Simulation summary

We ran r2SCAN+rVV10 on C<sub>3</sub>GeSn (R-3m) and found that its lowest optical phonon at the zone centre (negative if imaginary) is 40.66 cm⁻¹.
When AlB2 (P6/mmm) (-1% uniaxial strain along [0001]) is calculated with rSCAN, the density of states within about 0.2 eV of the Fermi level is 0.113 states/eV per atom.
When BrCa<sub>4</sub>IN<sub>2</sub> (R-3m) is calculated with DFT-LDA, the formation energy is -1.67 eV per atom.
When Cl<sub>6</sub>HgPdTl<sub>2</sub> (C2/m) is calculated with r2SCAN meta-GGA, the theoretical band gap is 1.64 eV.
When AsCaISr (R3m) is calculated with r2SCAN meta-GGA, the electron effective mass is 0.44 electron masses.
We ran GGA-PBEsol on AlNiZnZr (P-3m1) and found that its density of states within about 0.2 eV of the Fermi level is 0.471 states/eV per atom, its shear modulus (Hill average) is 66.95 GPa, its Young's modulus (Hill average) is 171.8 GPa, its elastic constant C11 is 232.3 GPa, its elastic constant C12 is 87.81 GPa and its elastic constant C13 is 81.16 GPa.
We ran r2SCAN meta-GGA on Hf<sub>2</sub>Sn (Cmmm) ((100) biaxial strain, ε = -1%) and found that its longest distance from Hf to its first shell of neighbours is 3.307 Å and its strain normal to the (100) plane is 1.181 %.
When La3AuS6 (P-1) (-1.2% biaxial strain in the (001) plane) is calculated with GGA-PBEsol (remark: without LO-TO splitting), the highest zone-center phonon is 347 cm⁻¹.
We ran r2SCAN meta-GGA on BaS<sub>3</sub>Si (C2/m) (remark: without LO-TO splitting) and found that its highest zone-center phonon is 588 cm⁻¹.
When Mg<sub>2</sub>PdPtSi<sub>4</sub>Sr<sub>2</sub> (C222) is calculated with HSE06 hybrid DFT, the density of states within about 0.4 eV of the Fermi level is 0.273 states/eV per atom, the highest zone-centre vibration of the computed cell is 404.2 cm⁻¹ and the energy of mixing from SrMgPdSi2 and SrMgPtSi2 in the I-4m2 structure is -2.360 meV/atom.
We ran r2SCAN meta-GGA on CdLiNaO<sub>2</sub> (P3m1) and found that its volume is 12.4 Å³ per atom.
When AuKRbSb (Ama2) is calculated with r2SCAN meta-GGA, the mean electronic relative permittivity is 6.580 and the long-wavelength refractive index (mean over directions) is 2.565.